{"formula": "PtCo2Te6(10-10)", "sg": "P-31m, No. 162", "case": "11.6 Å film", "xc": "HISS", "theoretical energy gap [eV]": 0.00}
{"formula": "ScCr2Te4", "sg": "C2/m", "xc": "DFT-HSE06", "maximum site-projected spin moment [Bohr magnetons]": 3.590}
{"formula": "Mo3NbS6Se2", "sg": "Pm, No. 6", "case": "antimony at the selenium position (Sb_Se) (next to 1 Mo and 2 Nb), 1 in 4", "xc": "r2SCAN+D3(BJ)", "energy of substitution [eV]": 1.92}
{"formula": "In5N2PAs2", "sg": "Imm2", "case": "(100) surface, 5.9 Å film", "xc": "DFT-HSE06", "theoretical minimum direct band gap [eV]": 1.478}
{"formula": "Y2IrPt3Al4", "sg": "P-4m2", "xc": "DFT-HSE06", "D(E) averaged from about 0.4 eV below to about 0.4 eV above E_F [states/eV per atom]": 0.445}
{"formula": "Ba3NaSbO6", "sg": "R-3c, No. 167", "case": "neutral sodium-on-antimony antisite (Na_Sb), 44-atom cell", "xc": "optPBE-vdW", "net μ_spin per cell [Bohr magnetons]": 4, "maximum site-projected spin moment [Bohr magnetons]": 0.460}
{"formula": "Al2Ga3Sb5(100)", "sg": "C2, No. 5", "case": "14.5 Å film", "measured": "Al0.4Ga0.6Sb (alloy, F-43m): band gap 1.16 eV (300 K, cast ingot, p-type 8.6e17 to 2.8e18 cm-3, optical)", "xc": "DFT-HSE06", "theoretical minimum direct band gap [eV]": 0.864}
{"formula": "VTiZr2S8", "sg": "P2/m, No. 10", "xc": "HSE12", "maximum site-projected spin moment [Bohr magnetons]": 1.101}
{"formula": "ScYLa2O6", "sg": "Pm, No. 6", "case": "neutral vacant oxygen site (Va_O) (site 6 of 6), 30-atom cell, from the pure elements", "xc": "DFT-HSE06", "remark": "doubtful: it includes the strain energy of another functional's geometry", "defect formation energy [eV]": 6.35}
{"formula": "Ga2In2S3Se3", "sg": "C2, No. 5", "xc": "DFT-PBEsol", "unit cell dimension a [Å]": 11.32, "lattice parameter b [Å]": 6.536, "c lattice constant [Å]": 6.962, "ρ_calc [g/cm3]": 5.393, "mean nearest-neighbour distance [Å]": 2.484, "angle between the a and c axes of the conventional cell [degrees]": 122.9}
{"formula": "PbAgSeF(100)", "sg": "P4/nmm, No. 129", "case": "4.1 Å film", "xc": "DFT-PBEsol", "valence band maximum below the vacuum level [eV]": 4.71}
{"formula": "SnZn2Pt9", "sg": "P4/mmm, No. 123", "xc": "TM", "D(E) averaged from about 0.4 eV below to about 0.4 eV above E_F [states/eV per atom]": 0.697}
{"formula": "Al10Ga2As7PSb4", "sg": "Cm, No. 8", "xc": "optPBE-vdW", "ΔH_f [eV/atom]": -0.37}
{"formula": "magnesium cyanamide", "sg": "R-3m, No. 166", "case": "palladium at the magnesium position (Pd_Mg), 1 in 16", "xc": "DFT-r2SCAN", "net μ_spin per cell [Bohr magnetons]": 1.999, "maximum site-projected spin moment [Bohr magnetons]": 1.200}
{"formula": "MoTa3", "case": "(100) film, about 9 Å thick ({110} on the underlying cubic axes), with W for the outermost Mo", "xc": "DFT-PBEsol", "mean nearest-neighbour distance [Å]": 2.710, "separation of the outermost nuclei along the surface normal [Å]": 6.721, "minimum distance d_min from a substitution site to any atom in the rest of the slab [Å]": 2.679}
{"formula": "TaMoVO6(100)", "sg": "P-421m, No. 113", "case": "9.5 Å film", "xc": "DFT-PBEsol", "E_surf [J/m2]": 1.42}
{"formula": "AlGa2NP2(100)", "sg": "I-4m2, No. 119", "case": "5.5 Å film", "xc": "DFT-HSE06", "theoretical minimum direct band gap [eV]": 1.292}
{"formula": "SrGeOSe2", "sg": "P212121", "case": "La substituting for Sr, 1 in 8", "xc": "DFT-r2SCAN", "energy of substitution [eV]": 0.54}
{"formula": "Ag2SiS3", "sg": "Cc, No. 9", "case": "platinum at the silver position (Pt_Ag) (site 1 of 2), 1 in 12", "xc": "DFT (LDA)", "net μ_spin per cell [Bohr magnetons]": 1, "maximum site-projected spin moment [Bohr magnetons]": 0.347}
{"formula": "C2N2H5Cl", "sg": "Cmc21, No. 36", "case": "sheet, 2 layers", "xc": "HSE06+D3", "remark": "doubtful", "valence band maximum below the vacuum level [eV]": 8.35}
{"formula": "AlZn2NO2(100)", "sg": "Cmc21, No. 36", "case": "9.5 Å film", "xc": "PBEsol+D3(BJ)", "theoretical energy gap [eV]": 1.96}
{"formula": "Bi4Mg4Na2KCs", "sg": "I4mm, No. 107", "xc": "TASK", "theoretical energy gap [eV]": 1.96}
{"formula": "Nb2VFe", "sg": "P4/mmm", "xc": "DFT-HSE06", "theoretical energy gap [eV]": 0.00}
{"formula": "BaO6Br2", "sg": "C2/c, No. 15", "case": "neutral vacant oxygen site (Va_O) (site 2 of 3), 36-atom cell, from the pure elements", "xc": "DFT-r2SCAN", "defect formation energy [eV]": 0.85}